Computed values

[DFT-r2SCAN] BaW2P2 (I4/mmm): E_f = -0.60 eV per atom